Within r2SCAN meta-GGA, tetragonal Sr<sub>2</sub>CuTiO<sub>5</sub> (P4/mmm, No. 123) is found to have a density of 5.30 g cm⁻³, an energy above the convex hull of competing phases of 32 meV atom⁻¹ and an atomisation energy per atom of 5.68 eV/atom.

hexagonal ScAl<sub>3</sub>C<sub>3</sub> (P6<sub>3</sub>/mmc, No. 194) was studied in r2SCAN meta-GGA, where its density equals 3.32 g cm⁻³ and its atomisation energy per atom equals 5.87 eV/atom.

rhombohedral Ba<sub>3</sub>Ir(CN)<sub>3</sub> (R-3c, No. 167) was studied in r2SCAN meta-GGA, where its density equals 5.22 g cm⁻³, its energy above the convex hull of competing phases equals 100 meV atom⁻¹ and its atomisation energy per atom equals 5.73 eV/atom.

Within r2SCAN meta-GGA, tetragonal KCo<sub>2</sub>As<sub>2</sub> (I4/mmm, No. 139) is found to have a density of 5.33 g cm⁻³, an energy above the convex hull of competing phases of -53 meV atom⁻¹, an atomisation energy per atom of 3.58 eV/atom and a D(E<sub>F</sub>) of 0.36 per eV per atom.

Within r2SCAN meta-GGA, CuMgGaO4 (Imma) is found to have a density of 5.24 g cm⁻³, an energy above the convex hull of competing phases of 12 meV atom⁻¹ and an atomisation energy per atom of 4.66 eV/atom.

cubic CaPb<sub>3</sub> (Pm-3m, No. 221) was studied in DFT (PBE), where its density equals 8.99 g cm⁻³, its energy above the convex hull of competing phases equals -64 meV atom⁻¹, its atomisation energy per atom equals 3.02 eV/atom and its D(E<sub>F</sub>) equals 0.30 per eV per atom.

triclinic YHfSbO<sub>6</sub> (P-1, No. 2) was studied in r2SCAN meta-GGA, where its density equals 7.33 g cm⁻³ and its atomisation energy per atom equals 6.36 eV/atom.

tetragonal Lu<sub>2</sub>HfH<sub>2</sub>O<sub>4</sub> (P4<sub>2</sub>/nmc, No. 137) was studied in r2SCAN+rVV10, where its density equals 9.67 g cm⁻³, its energy above the convex hull of competing phases equals 89 meV atom⁻¹ and its atomisation energy per atom equals 6.42 eV/atom.

NpTe2 (Immm) was studied in r2SCAN meta-GGA, where its density equals 8.25 g cm⁻³, its energy above the convex hull of competing phases equals 70 meV atom⁻¹, its atomisation energy per atom equals 4.14 eV/atom and its D(E<sub>F</sub>) equals 0.21 per eV per atom.

ZnMn4S5 (I-4) was studied in r2SCAN+rVV10, where its density equals 3.57 g cm⁻³, its energy above the convex hull of competing phases equals 10 meV atom⁻¹ and its atomisation energy per atom equals 4.16 eV/atom.

Within r2SCAN meta-GGA, hexagonal RbNiFeF<sub>6</sub> (P-6m2, No. 187) is found to have a density of 3.74 g cm⁻³, an energy above the convex hull of competing phases of 76 meV atom⁻¹ and an atomisation energy per atom of 4.26 eV/atom.

Within DFT (PBE), Rb2LuCl5 (C2) is found to have a density of 3.32 g cm⁻³, an energy above the convex hull of competing phases of 7 meV atom⁻¹ and an atomisation energy per atom of 3.79 eV/atom.

Within DFT (PBE), orthorhombic caesium platinide (Pnma, No. 62) is found to have a density of 6.07 g cm⁻³ and an atomisation energy per atom of 2.36 eV/atom.

rhombohedral lithium hexafluoroniobate (R-3, No. 148) was studied in r2SCAN meta-GGA, where its density equals 3.32 g cm⁻³, its energy above the convex hull of competing phases equals -84 meV atom⁻¹ and its atomisation energy per atom equals 5.04 eV/atom.

TiNi2Be3 (P6/mmm) was studied in r2SCAN meta-GGA, where its density equals 5.17 g cm⁻³, its energy above the convex hull of competing phases equals -21 meV atom⁻¹, its atomisation energy per atom equals 4.64 eV/atom and its D(E<sub>F</sub>) equals 0.50 per eV per atom.

cubic Sr<sub>2</sub>HfSiO<sub>6</sub> (Fm-3m, No. 225) was studied in r2SCAN meta-GGA, where its density equals 6.85 g cm⁻³, its energy above the convex hull of competing phases equals 80 meV atom⁻¹ and its atomisation energy per atom equals 6.55 eV/atom.